DFT results

With TASK on r2SCAN geometries, we obtain for CdSe:Al (wurtzite, P63mc) with Al_Cd on 6.25% of the Cd sublattice, 1.1×10²¹ cm⁻³ (periodically arranged neutral impurities, cell dimensions from r2SCAN+rVV10 for the undoped crystal, no spin-orbit interaction) (remark: the same calculation in HSE06 missed its lab check) a calculated carrier-induced bandgap shift at matched electron density (undoped host, uniform neutralising background) of -0.087 eV, an optical bandgap increase of the undoped host with as many excess electrons in a homogeneous neutralizing background of 1.340 eV, an optical effective mass of the undoped host with the same number of electrons added in a jellium background of 0.468 m₀ and an unscreened Drude plasma energy with the dopants replaced by jellium at the same free-electron density of 1.80 eV.
With r2SCAN+rVV10, we obtain for the reaction O-Mn(EtCp)* + H2 → O-MnH* + EtCpH (co-reactant's ligand exchange; following O-H* + Mn(EtCp)2 → O-Mn(EtCp)* + EtCpH; the grafted Mn is bonded to one O and one OH of the surface) on α-cristobalite SiO2(101) with single silanols (one OH per surface Si) at 4.9 per nm² (1.63 nm² simulation cell) a qB(reacting Mn, TS) of 1.33 e.
With r2SCAN+rVV10, we obtain for the etch step Cl(g) → Cl (on its neighbour Si), with the surface's Ge-Si parted (the first reaction of Cl• near the Ge-Si dimer bond of (*Si)2(*SiCl)GeCl) on Cl-terminated Si0.5Ge0.5(100)-(2×1) surface with one Cl per dimer atom (near the site: one Si atom starts bonded to Cl at 2.04, Ge at 2.38, Ge at 2.39, Ge at 2.46 Å, 1.22 nm² cell) (remark: not checked against measurements; one random arrangement of the alloy; without the halogen atom's spin-orbit coupling) an E_ads of the reactant prior to reaction (more negative = stronger binding) of -0.25 eV.
Calculations on a surface O atom (bonded to 3 Zr, and to Si of the adsorbate; 0.9 Å below the adsorbate-free surface's top heavy atom) beside intact adsorbed Si2H6 on hydroxylated m-ZrO2(-111) slab with 4.5 bridge-bonded OH per nm² of surface (adsorbed at an areal density of 0.75/nm²) with HSE06 ΔSCF on r2SCAN+rVV10 geometries (remark: its lab check passed, but had no case like this; a bond of the surface opens) yield an O 1s core ionization energy (relative to the vacuum level of the surface with no adsorbate, calibrated using one experimental peak) of 534.79 eV and an EB(O 1s) − EB(substrate O 1s) of 0.16 eV.